tetragonal BaMn2Sb2 in I4/mmm was studied in revPBE, where its V/N equals 28 A^3/atom.